First-principles data

At the r²SCAN level, Pb at the Mg position in MgGa3 (P6_3/mmc, no. 194) (substituted fraction x = 1/6) (remark: doubtful) shows an energy of substitution of 1.10 eV.